DFT results

| Crystal | Symmetry | Theory | Average volume per atom [Å3/atom] |
|---|---|---|---|
| PtRuTe<sub>4</sub> | P2<sub>1</sub>/c, no. 14 | r²SCAN+rVV10 | 23.1 |
| Ni11Ge2Se4 | P4mm | r²SCAN+rVV10 | 13.6 |